Simulation summary

hydroxylated m-ZrO2(-111) slab with 4.5 bridge-bonded OH per nm² of surface, surface Zr atom (bonded to H and 6 O; 1.3 Å below the adsorbate-free surface's top heavy atom) beside the adsorbed product of the step O-Zr(C5H5)(NMe2)2* → O-ZrH(C5H5)(NMe2)* + MeN=CH2 (earlier: ZrCp(NMe2)3 binds at O-H and loses NMe2 as HNMe2), at a coverage of 0.75/nm² by r²SCAN+rVV10 (remark: the product may have lower forms) → bond length Zr-H 2.03 Å, shortest bond length Zr-O 2.05 Å, longest bond length Zr-O 2.25 Å